Computed values

## Cu4UO5 (space group I4/m, tetragonal)
r2SCAN+D4 results
remark: doubtful
hole conductivity effective mass (directional harmonic mean): 2.495 m_e